Computed values

1. dehydrated amorphous SiO$_{2}$ with strained, exposed Si sites and 1.4 free OH/nm², surface Si atom (bonded to 3 O, and to O of the adsorbate; 1.5 Å below the adsorbate-free surface's top heavy atom) beside reacted HCOOH (split into CHO2 (on Si) and H (on O)), adsorbed at an areal density of 0.69/nm²: PBEsol ΔSCF on r2SCAN+rVV10 geometries (remark: its lab check passed, but had no case like this; one small patch, and a learned potential made the glass; the surface is metastable, as it has a lower form; other products may be lower) Si 2p3/2 core ionization energy (relative to the vacuum level of the surface with no adsorbate, calibrated using one experimental peak) 109.09 eV, Si 2p3/2 relative binding energy (substrate line set to zero) 0.52 eV
2. bare Si(100), with buckled dimers (p(2×2)), surface Si atom (bonded to 3 Si, and to F of the adsorbate; 0.3 Å below the adsorbate-free surface's top heavy atom; one of 2 alike) beside reacted XeF2 (split into Xe (with no bond to the surface) and 2 × F (on Si)), coverage 0.85 per nm²: r2SCAN ΔSCF on r2SCAN+rVV10 geometries (remark: its lab check passed, but had no case like this; other products may be lower) Si 2p3/2 core ionization energy (relative to the vacuum level of the surface with no adsorbate, calibrated using one experimental peak) 105.27 eV, Si 2p3/2 relative binding energy (substrate line set to zero) 1.02 eV, ΔBE_initial(Si 2p3/2) vs. substrate peak 0.60 eV, final-state term of ΔE$_{B}$(Si 2p3/2) relative to the substrate peak 0.42 eV
3. clean CoSi$_{2}$(111) with the surface stacking sequence Si/Co/Si, surface Si atom (bonded to 3 Co and 2 Si, and to O of the adsorbate; level with the adsorbate-free surface's top heavy atom) beside reacted EtCOOH (split into C3H5O (on Co and Si) and OH (on Si)), adsorbed at an areal density of 0.91/nm²: PBEsol ΔSCF on r2SCAN+rVV10 geometries (remark: its lab check passed, but had no case like this; other products may be lower) Si 2p3/2 XPS peak position on a Fermi-referenced binding-energy scale calibrated with one measured line 99.82 eV, Si 2p3/2 relative binding energy (substrate line set to zero) 0.24 eV
4. clean β-Si$_{3}$N$_{4}$(0001) slab, surface Si atom (bonded to 3 N, and to O of the adsorbate; 0.6 Å below the adsorbate-free surface's top heavy atom) beside adsorbed atomic O, adsorbed at an areal density of 0.67/nm²: PBEsol ΔSCF on r2SCAN+rVV10 geometries (remark: its lab check passed, but had no case like this; the surface is metastable, as it has a lower form; a bond of the surface opens) Si 2p3/2 core ionization energy (relative to the vacuum level of the surface with no adsorbate, calibrated using one experimental peak) 108.05 eV, Si 2p3/2 relative binding energy (substrate line set to zero) 1.32 eV
5. clean NiSi(010) surface (indexed in Pnma with b as the shortest axis), Si atom (bonded to 3 H and Cl, and to Si of the surface) of intact adsorbed SiH3Cl, adsorbed at an areal density of 0.89/nm²: PBEsol ΔSCF on r2SCAN+rVV10 geometries (remark: its lab check passed, but had no case like this; the thin slab distorts; the surface is metastable, as it has a lower form; partly dissociated, with a bond stretched by over 18%; at best metastable, as a reacted form is lower) Si 2p3/2 XPS peak position on a Fermi-referenced binding-energy scale calibrated with one measured line 100.18 eV, Si 2p3/2 relative binding energy (substrate line set to zero) 0.41 eV